Q: What does DFT-HSE06 give for a two-dimensional structure of NiPO3 (using the TiPO3 cell parameters)?
A: The electron affinity is 4.43 eV.

Q: What does DFT-r2SCAN give for a sheet of WMo3O12 (+1% biaxial strain in its plane) (remark: doubtful)?
A: The electron affinity is 7.06 eV.

Task: estimate the DFT-PBE result for a two-dimensional structure of Bi2Te3 (biaxial in-plane strain ε = -1%).
Answer: electron affinity 4.36 eV

Q: What does PBE+D4 give for a two-dimensional structure of GaSe?
A: The electron affinity is 3.72 eV.

Task: estimate the DFT-PBE result for a two-dimensional structure of ScSbSTe2 (remark: doubtful).
Answer: electron affinity 4.50 eV

Q: What does HSE06@PBE give for a two-dimensional structure of BN (biaxial in-plane strain ε = +1%)?
A: The electron affinity is 0.99 eV.

Task: estimate the DFT-PBE result for a two-dimensional structure of Bi2S3.
Answer: electron affinity 5.37 eV

Task: estimate the DFT-PBEsol result for a two-dimensional structure of MgPbO2 (remark: doubtful).
Answer: electron affinity 2.18 eV

Task: estimate the DFT-PBEsol result for a two-dimensional structure of VSeTe (biaxial in-plane strain ε = +0.5%).
Answer: electron affinity 5.18 eV

Task: estimate the DFT-PBEsol result for a two-dimensional structure of CdI2.
Answer: electron affinity 3.85 eV

Q: What does DFT (LDA) give for a two-dimensional structure of GeBiSbS4 (remark: doubtful)?
A: The electron affinity is 6.09 eV.

Task: estimate the PBE+D2 result for a two-dimensional structure of ZrMo2O8 (biaxial in-plane strain ε = +2%).
Answer: electron affinity 5.45 eV

Q: What does DFT-PBEsol give for a two-dimensional structure of ordered Hf0.6Zr0.4S2 (+1% uniaxial strain along the shortest lattice vector)?
A: The electron affinity is 5.26 eV.

Task: estimate the r2SCAN+rVV10 result for a two-dimensional structure of Sn2GeMgO4 (-0.8% uniaxial strain along the shortest lattice vector) (remark: doubtful).
Answer: electron affinity 2.10 eV

Task: estimate the DFT (LDA) result for a two-dimensional structure of ordered W0.5Mo0.5S2 (in-plane uniaxial ε = +3%, ⊥ shortest lattice translation).
Answer: electron affinity 4.43 eV

Q: What does DFT-PBE give for a two-dimensional structure of ordered GaSbS1.5Te1.5 (remark: doubtful)?
A: The electron affinity is 4.38 eV.

Task: estimate the WC result for a two-dimensional structure of ordered Sb2S0.5SeTe1.5 (remark: doubtful).
Answer: electron affinity 4.56 eV

Task: estimate the DFT-PBE result for a two-dimensional structure of CdInAlTe4.
Answer: electron affinity 4.31 eV

Q: What does DFT-HSE06 give for a sheet of MnPS3 (remark: not the ground state)?
A: The electron affinity is 4.42 eV.

Task: estimate the HSE06@PBE result for a two-dimensional structure of ordered GaTe0.5Se0.25S0.25 (+2% uniaxial strain along the shortest lattice vector, other dimensions fixed) (remark: doubtful).
Answer: electron affinity 3.88 eV

Task: estimate the HSE06@PBE result for a sheet of MoSe2 (+0.5% biaxial strain in its plane).
Answer: electron affinity 3.56 eV

Q: What does DFT-r2SCAN give for a two-dimensional structure of ordered TiCl1.5Br1.5 (remark: doubtful)?
A: The electron affinity is 5.04 eV.

Task: estimate the PBE+D3(BJ) result for a two-dimensional structure of BiInSb2Te6 (biaxial in-plane strain ε = +2.4%) (remark: doubtful).
Answer: electron affinity 4.59 eV

Task: estimate the DFT-PBE result for a sheet of Bi2ScSbSe2Te4 (+1.5% biaxial strain in its plane) (remark: doubtful).
Answer: electron affinity 4.67 eV

Task: estimate the DFT-r2SCAN result for a two-dimensional structure of GeSe (remark: doubtful: it relaxed to a cell whose proportions differ from the given one's by over 8%).
Answer: electron affinity 3.33 eV

Task: estimate the DFT (LDA) result for a two-dimensional structure of CdSeMoO6 (biaxial in-plane strain ε = -1.5%).
Answer: electron affinity 5.43 eV

Q: What does DFT (LDA) give for a two-dimensional structure of InTe?
A: The electron affinity is 3.95 eV.

Q: What does optB88-vdW give for a two-dimensional structure of SnHfS4 (using the SnPtS4 cell parameters)?
A: The electron affinity is 6.26 eV.

Task: estimate the DFT-PBE result for a two-dimensional structure of MoSeTe (remark: doubtful).
Answer: electron affinity 3.51 eV

Task: estimate the DFT-HSE06 result for a sheet of PbFI (-1.5% biaxial strain in its plane).
Answer: electron affinity 3.88 eV

Task: estimate the DFT-PBE result for a sheet of GeSSe (remark: doubtful).
Answer: electron affinity 5.82 eV

Task: estimate the DFT-PBEsol result for a two-dimensional structure of Sn2GeCdO4 (using the Sn2GeZnO4 cell parameters) (remark: doubtful).
Answer: electron affinity 3.13 eV